compound, space group, case, functional, result
rhombohedral Al4C3, R-3m, "(01-15) surface, ending in Al over Al and C, from the bulk band edges", r²SCAN, E_vac − E_CBM 2.19 eV
CrNb3S6, P6322, "neutral S vacancy, S-rich", r²SCAN, E_f 3.67 eV